Crystal; Symmetry; Theory; Formation energy [eV/atom]; experiment
Bi5LaO9; Cm; r2SCAN+rVV10; -1.70; -
In2Ba3O5Cl2; I4/mmm; DFT-r2SCAN; -2.52; -
CuAlTe2; Pm; r2SCAN+rVV10; -0.34; -
MgCaSrP2; Cmc21; r2SCAN+rVV10; -1.27; -
Al2CS; P-4m2; DFT-r2SCAN; -0.67; -
RhPO4; Imma; DFT-r2SCAN; -1.72; -
Mg2SbO6As; Cmcm; DFT-r2SCAN; -2.09; -
BaO; P63/mmc; r2SCAN+rVV10; -2.76; BaO (Fm-3m): formation enthalpy = -548 kJ/mol (298.15 K)